Simulation summary

PBEsol gives ordered In0.5Al0.5As0.25Sb0.75 (space group Pmm2, #25) ((100) in-plane biaxial strain of +0.8%) a frequency of the lowest Γ-point optical mode (negative values denote imaginary frequencies) of 37.15 cm-1.
PBE+D3(BJ) predicts that β-Sb2Te3 (space group C2/m) (at 2 GPa) has a length of lattice vector a of 14.94 Å, a unit-cell edge length b of 4.193 Å, a lattice constant c of 9.359 Å, a density of 7.111 g/cm3, a mean distance to the closest neighbouring atom of 2.893 Å and a shortest center-to-vertex distance in the Sb coordination polyhedron of 2.885 Å. As measured, Sb2Te3 (rhombohedral, R-3m) at ambient pressure has a density of 6.5 g/cm³.
rev-vdW-DF2 predicts that Ge2 Te5 Y2 (space group P-3m1, #164) (uniaxial strain ε = -0.5% along [1-100]) has an electron effective mass of 0.20 m_e.
LAK predicts that ordered Mg0.75Zn0.25O (space group R-3m, #166) (remark: doubtful: it includes the strain energy of another functional's geometry) has a heat of formation of -2.67 eV per atom.
HSE06@PBE predicts that InGaAlP3 (space group Imm2) (on the lattice of InGaAlAs3) has a computed band gap of 1.58 eV.
PBEsol predicts that Si6 Ta1 Ti1 V1 (space group P2, #3) (uniaxial strain ε = +3% along [010]) has a V/N of 13.9 Å³/atom.
rSCAN gives ordered Zr0.5Ti0.5SiO4 (space group P1, #1) (remark: doubtful: it includes the strain energy of another functional's geometry) a heat of formation of -3.19 eV per atom.
PET-OMat-S (machine-learned potential) predicts that Pd3 Sn1 (space group Pmmn, #59) ((100) in-plane biaxial strain of -0.8%) has an elastic strain energy of 1.555 meV per atom and an average in-plane stress (σ_xx + σ_yy)/2 (tensile > 0) of -1.954 GPa.
HSE06@PBE gives Al1 Sb1 (-3% [111] uniaxial strain, lateral dimensions fixed) a computed minimum direct band gap of 1.984 eV. Measurements on unstrained Al1 Sb1 (zincblende, F-43m) find a smallest direct gap of 2.3 eV (0 K, at zone centre).
PET-OMat-S (machine-learned potential) gives C5 Pb1 Si4 (space group R3m, #160) a heat of formation of 0.25 eV per atom.
r2SCAN gives Al1 As4 B1 Ga2 (space group Cm, #8) (remark: doubtful: the result may have an error that comes from the set-up or the analysis) an As-site bond distance averaged over the first neighbor shell of 2.332 Å.
r2SCAN predicts that Al1 Bi6 Ga5 (space group Cm, #8) has a V/N of 32.3 Å³/atom.